Simulation summary

Crystal & Space group & Case & Theory & Remark & Result \\
\hline
Sn$_2$Cs$_2$S$_3$ & I2$_1$3 & - & r²SCAN & - & net magnetic moment μ 0.0 μB/atom \\
V$_3$MgO$_6$ & P1 & - & r2SCAN+U with the gap of HSE06, with independent particles & - & extinction coefficient k of the film at 248 nm 0.30; real part of the film's complex refractive index at 248 nm 2.28 \\
Cu$_5$K$_3$Se$_5$ & Cmcm & - & r2SCAN+rVV10 & - & formation enthalpy -0.6 eV/atom \\
Al2Te5 & I4/m & - & r2SCAN+rVV10 & - & formation enthalpy -0.4 eV/atom \\
VPt$_2$O$_6$ & C2/m & - & r2SCAN+U & the magnetic order is undecided & net magnetic moment μ 0.0 μB/atom \\
AlYGe & P6$_3$/mmc & (10$\bar{1}$3) facet & r²SCAN & - & surface energy per unit area 0.9 J/m² \\
NbAlO$_3$ & Pca2$_1$ & (021) facet & r²SCAN & may be polar & surface energy per unit area 1.7 J/m² \\
Pt7AsS13 & P2/m & temperature: 300 & Boltzmann equation in r2SCAN & - & Tr(κ$_L$)/3 at room temperature from DFT (r2SCAN) and the Boltzmann transport equation 44.87 W/m-K; mode-averaged phonon linewidth normalized by frequency at room temperature with the r2SCAN meta-GGA 0.2 %; r2SCAN BTE coherent share of κ$_{lat}$ at room temperature 0.58 % \\
GaAgSi$_2$P$_4$ & I$\bar{4}$ & temperature: 300, grain: 50, mass of: Si, mass: 72.6 & Boltzmann equation in r2SCAN, with Si's mass set to 72.6 & - & share of κ$_{lat}$ due to interband phonon tunnelling at room temperature (r2SCAN, Boltzmann equation, mass substitution on one element) 0.37 %; four-phonon scattering fraction for heat-carrying modes at room temperature from the Boltzmann transport equation with r2SCAN and an altered atomic mass for one element 9.5 %; phonon MFP at 50% κ$_L$ accumulation at room temperature from the r2SCAN BTE with the atomic mass of one element modified 350.1 nm; κ$_{ph}$,a (300 K, r2SCAN BTE, modified mass for one atomic species) 20.79 W/m-K; b-direction κ$_{ph}$ at room temperature from the Peierls–Boltzmann equation at the r²SCAN level, with one element assigned a different atomic mass 20.79 W/m-K; c-axis lattice thermal conductivity at room temperature from the Boltzmann transport equation in r2SCAN with the atomic mass of one element altered 19.29 W/m-K \\
MgGaBO$_6$C & R3 & - & r2SCAN+rVV10 & - & shear modulus μ 81 GPa; Young's modulus of elasticity 206 GPa \\
Bi$_{12}$Sn$_7$Sr$_{12}$K$_4$ & P$\bar{4}$3n & - & r2SCAN+rVV10 & - & calculated band gap 0.6 eV \\
FeCd$_3$Se$_4$ & Pmm2 & - & r²SCAN & - & formation enthalpy -0.6 eV/atom \\